Computed values

N substituting for S (site 2 of 4) in Zr2TiSnS8 (P2/m) (1 in 16) was studied in rVV10, where its mean density of states in a window of roughly ±0.4 eV centred on EF equals 0.302 states/eV per atom.

Within r2SCAN, the (010) surface of MgZnO2 (Pmc21) (16.8 Å film) is found to have a surface energy γ of 1.44 J/m².

Mg2CdS2Se(010) surface (Cmc2_1, #36) (thickness t = 3.6 Å) was studied in HSE06, where its surface energy γ equals 0.36 J/m².

Within HSE06+D3(BJ), Pb_Sb (next to 6 Se) in Sb2Se2Te (R3m, #160) (substituted fraction x = 1/14) (remark: doubtful: it includes the strain energy of another functional's geometry) is found to have a substitutional energy of -0.31 eV.

Au3Sn2 (Fdd2, #43) was studied in MACE-MPA-0 (machine-learned potential), where its volume equals 21.8 Å3/atom.

Within PET-MAD-S 1.6 (machine-learned potential), Pt3AgGa2 (P4/mmm) (remark: without LO-TO splitting) is found to have a highest optical phonon frequency at Γ of 224 1/cm.

Within HSE06, the (110) surface of Ti3MoGa2 (P4/mmm) (9.0 Å film) is found to have a mean density of states in a window of roughly ±0.2 eV centred on EF of 0.593 states/eV per atom.

Within r2SCAN, TaFeB4(11-20) surface (P6/mmm, #191) (thickness t = 6.2 Å) (remark: doubtful: the cells may be in different spin or electronic states, so their differences needn't come from the stated change) is found to have a work function φ of 4.86 eV.

Within r2SCAN+rVV10, CoPt4Ni3Si8 (Pm, #6) is found to have a mean density of states in a window of roughly ±0.4 eV centred on EF of 0.242 states/eV per atom.

A sheet of Cu2MoBr6 (R-3, #148) (1 ML) was studied in r2SCAN+D3(BJ), where its work function φ equals 5.99 eV.

zinc silicate (I-42d, #122) was studied in DD-PBE0, where its strong-absorption edge at α = 10 × 10⁴ cm⁻¹ equals 6.717 eV, its optical reflectivity at a wavelength of 589 nm equals 6.133 %, its 589 nm refractive index equals 1.658, its 589 nm extinction coefficient equals 0.000, its 193 nm refractive index equals 1.884 and its 193 nm extinction coefficient equals 0.124. As measured, Zn2SiO4 (willemite, R-3) has a refractive index of 1.69 (at 589 nm, single value listed).

Within SevenNet-0 (machine-learned potential), Pb_Ba in barium uranate (Pbcm, #57) (substituted fraction x = 1/4) is found to have a substitutional energy of 4.27 eV.

The (101) surface of LuPb2 (I4/mmm) (7.3 Å film) was studied in MS-B86bl, where its mean density of states in a window of roughly ±0.2 eV centred on EF equals 0.837 states/eV per atom.

In_Sb in SrAgCu2Sb2 (P-3m1, #164) (substituted fraction x = 1/8) was studied in PET-OMat-S (machine-learned potential), where its substitutional energy equals 0.38 eV.

Within PBEsol+DMFT, Sn_Ga (site 2 of 2) in manganese gallate (I-4, #82) (substituted fraction x = 1/10) is found to have a maximum long-time d-shell magnetic moment in the paramagnetic phase of 4.836 μ_B and a largest instantaneous d-shell moment m_inst of 4.853 μ_B.

Within PBEsol, TiMn4Sn (F-43m, #216) is found to have a unit-cell edge length a of 6.734 angstrom.